Calculated properties

a calculation of effective masses (r2SCAN on HSE06's structure, without spin-orbit coupling) gives Ba2BiTaO6 (R-3, #148) an effective hole mass mh* along the direction of smallest mass of 0.41 mₑ, a mh* along the heaviest direction of 0.54 mₑ, a separation ΔE between the top valence band and the next lower band at the hole band edge of 1.93 eV, a minimum energy separation to the next conduction band for states near the CBM of 0.36 eV and a minimum splitting between the top two valence bands near the VBM of 1.50 eV.
DFT-r2SCAN predicts that NaH (F-43m, #216) has a calculated density of 1.14 g/cm³, a formation energy with respect to competing phases of 69 meV atom⁻¹ and an atomisation energy per atom of 1.93 eV/atom. As measured, NaH (Fm-3m) has a cohesive energy of 91.8 kcal/mol, or 1.99 eV per atom (298 K). As measured, NaH (cubic, Fm-3m) has a density of 1.39 g/cm³.
DFT-r2SCAN predicts that Ti4Hg2ON (P-3m1, #164) has a calculated density of 9.10 g/cm³, a formation energy with respect to competing phases of 43 meV atom⁻¹, an atomisation energy per atom of 4.68 eV/atom and a DOS at EF of 0.41 per eV per atom.
DFT-r2SCAN predicts that Na2TaN2 (P-3m1, #164) has a magnetic moment of 0.0 μ_B/atom.
r2SCAN+rVV10 gives Cd7In2Te10 (C2, #5) an electron DOS mass of 0.11 mₑ, a lightest principal electron mass of 0.12 mₑ, an electron effective mass in the heaviest direction of 0.12 mₑ, a CB to CB+1 separation ΔE at the CBM k-point of 0.78 eV, a DOS effective mass md* for holes of 1.88 mₑ and an effective hole mass mh* along the direction of smallest mass of 0.77 mₑ.
r2SCAN with independent particles and HSE06's gap, at 589 nm predicts that RbMoAsO6 (Ima2, #46) has a double refraction at 589 nm (if that is longer than the direct-gap wavelength) of 0.099 and a n at 589 nm (for ħω < direct Eg) of 2.23.
r2SCAN+rVV10 gives NaLiO2 (P63/mmc) an atomic volume of 10 Å³/atom.
DFT-r2SCAN predicts that BaMgGe (Pnma) has a formation enthalpy of -0.6 eV/atom.